Simulation summary

r²SCAN with HSE06 band edges predicts that the point defect N_O in C-type lanthanum sesquioxide has a number of unpaired electrons (q = +3) of 0.00, a number of unpaired electrons (q = +2) of 1, a number of unpaired electrons (q = +1) of 0.00, a number of unpaired electrons (q = 0) of 1 and a number of unpaired electrons (q = -1) of 0.00. r²SCAN gives the MgRh6Al5 (0 1 1) surface (Immm, #71) (Mg termination above Rh) an electron work function of 3.5 eV.